Within PBE+D3(BJ), a sheet of HfSSe (P63mc) (3 layers) (remark: doubtful) is found to have an electron affinity (EA) of 5.65 eV.